formula & symmetry & system & theory & remark & ρ(300 K) [μΩ·cm] & experiment \\
\hline
breithauptite (nickel antimonide) & #194 & -3% uniaxial strain along [0001] & GGA-PBEsol & - & 9.4 & - \\
Be & P63/mmc & - & r²SCAN & doubtful & 3.2 & resistivity = 4 μΩ cm (hexagonal) \\
lithium metal & #225 & +1.2% biaxial strain in the (110) plane & r²SCAN & - & 8.7 & unstrained Li (Im-3m): resistivity = 8.55 μΩ cm (DC) \\
B2 AgMg & #221 & - & GGA-PBEsol & - & 3.8 & resistivity = 4.873 μΩ cm \\